Simulation summary

formula, case, functional, remark, result
aqueous-phase reaction between NH₂OH and SiF₂(OH)(CH₂SiH₃) forming SiH₃(CH₃) and SiF₂(OH)(ONH₂), "undissociated molecules at 1 mol/L in pure water, no explicit solvent", r2SCAN-D4/SMD//B3LYP-D4, checked against only a few measurements, free-energy change ΔG from reactants to products at 25 °C -75.4 kJ/mol
the aqueous reaction HF + SiH(OH)(GeH3)2 → SiHF(GeH3)2 + H2O, "undissociated molecules at 1 mol/L in pure water, no explicit solvent", LC-ωPBE-D3(BJ)/SMD//B3LYP-D4, checked against only a few measurements; the continuum hydrates HF too weakly, free-energy change ΔG from reactants to products at 25 °C -31.3 kJ/mol
aqueous reaction C2H8O2Si2 (SMILES C[Si]1(C)O[SiH2]O1) + HF → SiF(CH3)2(OSiH2OH), "undissociated molecules at 1 mol/L in pure water, no explicit solvent", r2SCAN-D4/SMD//B3LYP-D4, checked against only a few measurements; the continuum hydrates HF too weakly, free-energy change ΔG from reactants to products at 25 °C -124.0 kJ/mol
the aqueous reaction SiF2(CH3)(OSiH3) + H3PO4 → SiF2(CH3)(OP(O)(OH)2) + SiH3(OH), "undissociated molecules at 1 mol/L in pure water, no explicit solvent", ωB97M-V/SMD//B3LYP-D4, checked against only a few measurements, free-energy change ΔG from reactants to products at 25 °C 17.7 kJ/mol; E_el(products) − E_el(reactants) 15.2 kJ/mol
the aqueous reaction H2O2 + Si(OH)3(OSiH3) → H2O + Si(OH)2(OOH)(OSiH3), "undissociated molecules at 1 mol/L in pure water, no explicit solvent", DLPNO-CCSD(T)/CBS//B3LYP-D4 plus ωB97M-V/SMD solvation, checked against only a few measurements, free-energy change ΔG from reactants to products at 25 °C 23.8 kJ/mol
aqueous-phase reaction between Cl₂ and SiH(SiH₃)₃ forming HCl and SiCl(SiH₃)₃, "undissociated molecules at 1 mol/L in pure water, no explicit solvent", DLPNO-CCSD(T)/CBS//B3LYP-D4 plus ωB97M-V/SMD solvation, checked against only a few measurements, free-energy change ΔG from reactants to products at 25 °C -268.4 kJ/mol
the aqueous reaction HF + Ge(OH)(GeH3)2(OGeH3) → GeH3(OH) + GeF(OH)(GeH3)2, "undissociated molecules at 1 mol/L in pure water, no explicit solvent", LC-ωPBE-D3(BJ)/SMD//B3LYP-D4, checked against only a few measurements; the continuum hydrates HF too weakly, free-energy change ΔG from reactants to products at 25 °C -34.8 kJ/mol
the aqueous reaction Si(CH3)3(OSi(OH)3) + H3PO4 → Si(OH)(CH3)3 + Si(OH)3(OP(O)(OH)2), "undissociated molecules at 1 mol/L in pure water, no explicit solvent", ωB97M-V/C-PCM//B3LYP-D4, checked against only a few measurements, free-energy change ΔG from reactants to products at 25 °C 11.4 kJ/mol
aqueous-phase reaction between NH₂OH and Si(GeH₃)₄ forming Si(GeH₃)₃(ONH₂) and GeH₄, "undissociated molecules at 1 mol/L in pure water, no explicit solvent", ωB97M-V/C-PCM//B3LYP-D4, checked against only a few measurements, free-energy change ΔG from reactants to products at 25 °C -35.0 kJ/mol
aqueous-phase reaction between H₂O₂ and Si(OH)₂(NHSiH₃)₂ forming SiH₃(NH₂) and Si(OH)₂(OOH)(NHSiH₃), "undissociated molecules at 1 mol/L in pure water, no explicit solvent", DLPNO-CCSD(T)/CBS//B3LYP-D4 plus ωB97M-V/SMD solvation, checked against only a few measurements, free-energy change ΔG from reactants to products at 25 °C -13.9 kJ/mol
aqueous-phase reaction between S(O)₂(OH)(OOH) and GeH₃(GeH₃) forming H₂SO₄ and GeH₂(OH)(GeH₃), "undissociated molecules at 1 mol/L in pure water, no explicit solvent", r2SCAN-D4/SMD//B3LYP-D4, checked against only a few measurements, free-energy change ΔG from reactants to products at 25 °C -363.9 kJ/mol
aqueous-phase reaction between Si(NH₂)₂(OSiH₃)(NHSiH₃) and H₂O₂ forming SiH₃(NH₂) and Si(NH₂)₂(OOH)(OSiH₃), "undissociated molecules at 1 mol/L in pure water, no explicit solvent", PBE0-D3(BJ)/SMD//B3LYP-D4, checked against only a few measurements, free-energy change ΔG from reactants to products at 25 °C -14.1 kJ/mol